DFT results

With r2SCAN+rVV10, we obtain for CsKYb$_{2}$P$_{2}$ (space group P4mm, #99) an electrons per atom (filled shells, Cs 5p) of 5.9, a band centre from the valence band top (filled shells, Cs 5p) of -10.79 eV, an electrons per atom (filled shells, K 3p) of 6.0, a band centre from the valence band top (filled shells, K 3p) of -16.45 eV, an electrons per atom (filled shells, Yb 5d) of 1.6 and an electrons per atom (filled shells, Yb 4f) of 13.8.
Calculations on La2Pt4InGe3 (space group P-4m2) with r2SCAN yield an electrons per atom (filled shells, Ge 4p) of 2.8 and a band centre from the Fermi level (filled shells, Ge 4p) of -3.75 eV.
With r2SCAN, we obtain for TiZnSn (space group Amm2, #38) an electrons per atom (filled shells, Sn 5p) of 3.3 and a band centre from the Fermi level (filled shells, Sn 5p) of -3.69 eV.
Calculations on LaRu2AlC (space group Cmcm) with r2SCAN yield an electrons per atom (filled shells, La 5d) of 2.1, a band centre from the Fermi level (filled shells, La 5d) of -2.72 eV, an electrons per atom (filled shells, La 4f) of 0.2, a band centre from the Fermi level (filled shells, La 4f) of -2.04 eV, an electrons per atom (filled shells, Ru 4d) of 7.3 and a band centre from the Fermi level (filled shells, Ru 4d) of -2.56 eV.